{"formula": "TiZrS3Se", "sg": "No. 6", "xc": "rVV10", "volume [Å³ per atom]": 22}
{"formula": "ordered Hf0.5Ti0.5Ru", "sg": "No. 225", "xc": "DFT-HSE06", "remark": "without LO-TO splitting", "maximum zone-center phonon frequency (no LO-TO splitting) [cm-1]": 232}
{"formula": "LaAuGa", "sg": "No. 44", "xc": "DFT-r2SCAN", "electrical resistivity at 300 K [uOhm cm]": 43}
{"formula": "Ba2AsI", "sg": "No. 166", "xc": "DFT-r2SCAN", "remark": "doubtful", "hole effective mass (harmonic mean over directions) [mₑ]": 1.453}
{"formula": "Cs5F4I", "sg": "No. 12", "xc": "DFT-r2SCAN", "lowest Γ-point phonon frequency excluding acoustic modes (imaginary reported as negative) [cm-1]": 27.34}
{"formula": "Mg2Pd2Zn", "sg": "No. 71", "xc": "DFT-PBEsol", "elastic-constant Debye temperature TD [K]": 298.3}
{"formula": "RbVBr3", "sg": "No. 194", "xc": "MACE-MPA-0 (machine-learned potential)", "remark": "not the ground state", "E_form [eV/atom]": -1.4}
{"formula": "TiMg", "sg": "No. 129", "xc": "PET-MAD-S 1.6 (machine-learned potential)", "lowest Γ-point phonon frequency excluding acoustic modes (imaginary reported as negative) [cm-1]": 131.9}